DFT (PBE) run on orthorhombic Cs2Cd3Te4 [Ibam] finished: ρ = 5.05 g/cm^3, E_compound − E_competing phases = -16 meV per atom, cohesion energy = 2.22 eV/atom [measured: Cs2Cd3Te4 (phase not stated): density = 5.54 g/cm³]
a test of r2SCAN+U's magnetic order (no splitting calculated) run on orthorhombic CsVO2 [Pnma] finished: mean altermagnetic spin-splitting energy calculated with the HSE06 hybrid functional = 0.000 eV
r2SCAN+U run on alpha-Sr2VO4 finished: total magnetic moment per atom = 0.00 μB/atom
HSEsol run on tetragonal BaMgTe2 [I-42d] finished: calculated energy band gap = 2.33 eV
r2SCAN+U run on monoclinic BeCrF5 [C2] finished: volume per atom = 12.7 Å³/atom
DD-RSH-CAM with spin-orbit coupling run on Tl3AsS3 [R3m] finished: calculated difference between the lowest direct and fundamental band gaps (E_dir − Eg) in DD-RSH-CAM = 0.00 eV
DFT (r2SCAN) run on orthorhombic LaIrGa2 [Cmcm] finished: volume per atom = 20.4 Å³/atom
DFT (r2SCAN) run on cubic Sc6Co6Ni16Al [Fm-3m] finished: ρ = 7.04 g/cm^3, E_compound − E_competing phases = 28 meV per atom, cohesion energy = 4.84 eV/atom, electronic density of states at the Fermi level N(EF) = 0.49 per eV per atom
DFT (PBE) run on monoclinic barium gadolinium fluoride [C2/c] finished: volume per atom = 19.1 Å³/atom
r2SCAN+rVV10 run on rhombohedral ScAlN2 [R-3m] finished: volume per atom = 9.8 Å³/atom
r2SCAN+U run on tetragonal nickel(III) fluoride [I4_1/a] finished: calculated energy band gap = 0.41 eV
r2SCAN+rVV10 run on GdBiI6 [R3] finished: formation energy = -1.05 eV/atom
DFT (r2SCAN) run on orthorhombic MoPt3 [Pmmm] finished: volume per atom = 15.2 Å³/atom
DFT (PBE) run on Cs10Cu2Te2Se5 [P-3m1] finished: volume per atom = 52.7 Å³/atom
DFT (r2SCAN) run on orthorhombic Ti3NiB3 [Cmcm] finished: formation energy = -0.81 eV/atom
r2SCAN+rVV10 run on monoclinic Sb2O(SO4)2 [C2] finished: formation energy = -1.36 eV/atom